Compound & Symmetry & Case & Method & Remark & Largest ratio of power factor to scattering time at room temperature [×10¹⁰ W/(m K² s)] & Largest ratio of power factor to scattering time at 600 K [×10¹⁰ W/(m K² s)] & Largest ratio of power factor to scattering time at 900 K [×10¹⁰ W/(m K² s)] \\
\hline
Nd2O2S & P-3m1 & electrons & DFT-HSE06 & - & 6.5 & 17 & 32 \\
HoNiSb & F-43m & positive charge carriers (holes) & r2SCAN + spin-orbit coupling & The undoped crystal's own electrons and holes change the coefficient by 10 μV/K or more up to 10¹⁹ per cm³ at 600 K and up to 10²⁰ at 900 K, and the second set's often at heavier doping and lower temperature too. Those values hang on the gap, and on giving electrons and holes the same relaxation time. In the DFT code and without spin-orbit coupling, HSE06 gives these bands a gap of 0.44 eV & 9.9 & 28 & 49 \\